| compound | space group | system | functional | remark | result | experiment |
|---|---|---|---|---|---|---|
| Ge2SbGaTe5 | P3m1, #156 | neutral Te on the Ga site, 36-atom supercell, referenced to the pure elements | SevenNet-0 (machine-learned potential) | doubtful: it includes the strain energy of another functional's geometry | defect formation enthalpy ΔHf 0.86 eV | - |
| Ta3Nb5N8 | Pm, #6 | Pb on the Nb site (site 5 of 5), x_Pb = 20% | r²SCAN | - | average DOS within approximately ±0.4 eV of the Fermi level 0.247 states/eV per atom | - |
| Hf2NbZr2N5 | C2/m, #12 | - | SevenNet-0 (machine-learned potential) | - | enthalpy of formation -1.62 eV/atom | - |
| Zr5C2N3(100) | C2/m, #12 | 3.6 Å thin film | GGA-PBEsol | - | mean nearest-neighbour (NN) spacing 2.135 angstrom; separation of the film's two opposite outermost atomic planes 3.023 angstrom; shortest interatomic contact 2.124 angstrom | - |
| Pt3SSe5 | R3, #146 | Bi on the Se site (site 2 of 3), x_Bi = 5% | r²SCAN+D3(BJ) | - | average DOS within approximately ±0.4 eV of the Fermi level 0.173 states/eV per atom | - |
| MgCdS2 | P3m1, #156 | As on the S site (next to 3 Cd and 1 Mg), 1 of 18 replaced | r²SCAN | - | lattice constant a 4.088 angstrom; cell length c 6.695 angstrom; mean dopant–neighbour distance over the 4 closest atoms 2.592 angstrom; change in average atomic volume 0.753 % | - |
| GeSiO4 | I41md, #109 | - | SevenNet-l3i5 (machine-learned potential) | - | volume per atom 8.8 A^3/atom | - |
| cesium hexafluorobismuthate | - | film with its surfaces parallel to the (11-20) planes, about 8 Å thick, with bromine in place of the outermost fluorine | GGA-PBEsol | - | mean nearest-neighbour (NN) spacing 2.220 angstrom; thickness between the outermost atoms 9.032 angstrom; distance from a substituted site to the nearest host atom in the film 2.561 angstrom | - |
| CdSnSbBi(11-20) | R3m, #160 | 7.0 Å thin film | PBE+D3(BJ) | doubtful: it includes the strain energy of another functional's geometry | surface energy γ 0.55 J m⁻² | - |
| ThMn2Ge2(100) | I4/mmm, #139 | 8.0 Å thin film | r²SCAN | doubtful: it includes the strain energy of another functional's geometry | surface energy γ 1.58 J m⁻² | - |
| TiSnS4 | P2/m, #10 | freestanding sheet, 1-layer-thick film | rVV10 | doubtful: it includes the strain energy of another functional's geometry | enthalpy of formation -0.80 eV/atom | - |
| stishovite (silica) | P42/mnm, #136 | (100) facet, 14.8 Å thin film | HSE06@PBE | - | ionization potential (IP) 9.93 eV | SiO2 (amorphous): ionisation energy = 9.4 eV |
| SiGe | Pm | neutral Si vacancy (site 2 of 4), 32-atom cell | AM05 | - | theoretical gap between the highest occupied and lowest unoccupied levels 0.000 eV | - |
| Hf2TiSe6 | R-3, #148 | freestanding sheet, 2 ML | optB86b-vdW | doubtful | average DOS within approximately ±0.2 eV of the Fermi level 0.109 states/eV per atom | - |
| BaNiS2 | P4/nmm, #129 | - | PET-OMat-S (machine-learned potential) | - | enthalpy of formation -1.19 eV/atom | - |
| zinc blende indium arsenide | F-43m, #216 | Ge on the As site, x_Ge = 25% | PBE+D3 | - | theoretical gap between the highest occupied and lowest unoccupied levels 0.000 eV | - |
| IrPtGe2(100) | Pmn21, #31 | 9.1 Å thin film | DFT-LDA | - | average DOS within approximately ±0.2 eV of the Fermi level 0.495 states/eV per atom | - |
| MoPt2 | - | film with its surfaces parallel to the (001) planes, about 12 Å thick, with nickel in place of the outermost platinum | r²SCAN+rVV10 | - | average DOS within approximately ±0.2 eV of the Fermi level 1.001 states/eV per atom | - |
| CsKS3 | Cmc21 | - | PBEsol+D3 | - | me* 0.65 m_0 | - |
| silicon | R-3m, #166 | Sb substitutional, -2.4% (111) epitaxial strain, dopant fraction 1/32 | GGA-PBEsol | - | lattice constant a 3.751 angstrom; cell length c 9.633 angstrom; mean dopant–neighbour distance over the 4 closest atoms 2.544 angstrom; change in average atomic volume 1.131 % | - |
| pyrophanite (MnTiO3) | R-3 | Sb substituting for Ti, 1 in 8 | GGA-PBE | - | net spin magnetisation per cell 1 Bohr magnetons; highest spin magnetic moment among all atomic sites 4.616 Bohr magnetons | - |
| InAl2PAs2(010) | Cm, #8 | 8.1 Å thin film | GGA-PBEsol | - | surface energy γ 0.74 J m⁻² | - |
| AlN | Fm-3m | - | r²SCAN | - | Voigt–Reuss–Hill shear modulus 243.6 GPa; Hill-averaged Young's modulus 565.9 GPa; single-crystal elastic constant C11 476.1 GPa; single-crystal elastic constant C12 180.0 GPa; single-crystal elastic constant C44 340.1 GPa; νH 0.162 | AlN (P63mc): shear modulus = 131 GPa, Poisson's ratio = 0.25 (ceramic, 298 K); AlN (hexagonal, P63mc): Young's modulus = 310 GPa |
| Mn3Fe2RuAs3 | Amm2, #38 | - | GGA-PBE | - | density ρ 8.110 g/cm^3; mean nearest-neighbour (NN) spacing 2.441 angstrom; lattice constant a 3.462 angstrom; lattice parameter b 11.01 angstrom; cell length c 6.469 angstrom; average distance between Fe and its 4 nearest neighbours 2.393 angstrom | - |